DFT (PBEsol) predicts that the step along [010] on the (100) surface of nickel (Ni) (Fm-3m) (no reconstruction, monolayer-high, from the (701) vicinal surface with 12.1 Å wide terraces) has a lowering of the step energy by relaxation (per period) of 61 meV, a number of missing neighbours per period (within 2.94 Å, beyond the terraces') of 2, a step period of 3.46 Å and a step height of 1.73 Å.